Simulation summary

| Crystal | Space group | Theory | Remark | Alloy formation enthalpy from the Cmcm parent compounds ScTe3 and ScS3 [meV atom⁻¹] |
|---|---|---|---|---|
| S2 Sc1 Te1 | P2_1/m, #11 | OFR2 | doubtful: it includes the strain energy of another functional's geometry | -69.41 |